DFT results

With DFT-PBEsol, we obtain for α-tantalum a density of states N(E) averaged over approximately EF ± 0.4 eV of 1.336 states/eV per atom, a polycrystalline shear modulus in the Voigt-Reuss-Hill approximation of 64.18 GPa, a VRH-averaged elastic modulus E of 174.4 GPa, an elastic stiffness c11 of 277.3 GPa, an elastic stiffness c12 of 169.3 GPa and an elastic stiffness c44 of 72.03 GPa. When Ta (Im-3m) is measured, the shear modulus is 69 GPa (bcc (A2)), the Young's modulus is 189 GPa (bcc), the C11 is 267 GPa (bcc, single crystal, 298 K), the C12 is 161 GPa (single crystal, 300 K) and the C44 is 82.55 GPa (cubic, single crystal, 298 K).
With r2SCAN+rVV10, we obtain for Y6CoCu5 in C2/m a density of states N(E) averaged over approximately EF ± 0.4 eV of 0.652 states/eV per atom.
Calculations on orthorhombic Mo2Ni3P3W in Amm2 with DFT (LDA) yield a calculated E_gap of 0.00 eV.
With DFT-PBEsol, we obtain for monoclinic C4HfMoZr2 in C2/m a density of states N(E) averaged over approximately EF ± 0.2 eV of 0.340 states/eV per atom, a polycrystalline shear modulus in the Voigt-Reuss-Hill approximation of 191.4 GPa, a VRH-averaged elastic modulus E of 464.0 GPa, a Poisson's ratio (Voigt–Reuss–Hill average) of 0.212, a vL (polycrystal) of 7.687 km s⁻¹ and an isotropic aggregate VS of 4.646 km s⁻¹.
Calculations on substitutional Ca on the Sn site in berndtite (tin disulfide) in P-3m1 (1 in 9) with r2SCAN+D3(BJ) yield a lattice parameter a of 3.724 Å, a unit-cell parameter c of 5.642 Å, an avg. dopant–NN distance (6 neighbors) of 2.737 Å and a relative change in volume per atom of -1.830 %.
With r2SCAN+rVV10, we obtain for substitutional Zn on the Nb site in 1T-niobium diselenide in P-3m1 (1 in 9) a density of states N(E) averaged over approximately EF ± 0.4 eV of 0.451 states/eV per atom.
With r2SCAN+rVV10, we obtain for the (10-10) hexagonal AsMoNi surface in P-62m (20.6 Å film) (remark: doubtful: it includes the strain energy of another functional's geometry) a surface energy γ of 2.15 J/m².
Calculations on substitutional Pb on the Al site (next to 10 Al and 2 Ta) in cubic Al7Ta in Fm-3m (1 in 56) with DFT-PBEsol yield a density of states N(E) averaged over approximately EF ± 0.4 eV of 0.600 states/eV per atom.
With r2SCAN+rVV10, we obtain for substitutional Bi on the Cu site in a sheet of CrCu2Se4 (1 in 8) a work function of 5.26 eV.
With DFT-PBEsol, we obtain for a (100)-cut slab of CoGeSm (about 11 Å thick, with Sn for the outermost Ge) (remark: doubtful) a net magnetization of 1.78 μB/atom.
With PET-OMAD-S (machine-learned potential), we obtain for tetragonal Cu4HfY in P4/mmm a formation energy from the elements of -0.15 eV/atom.
Calculations on monoclinic NSSc4 in C2/m with r2SCAN+SOC yield a density of states N(E) averaged over approximately EF ± 0.4 eV of 0.624 states/eV per atom.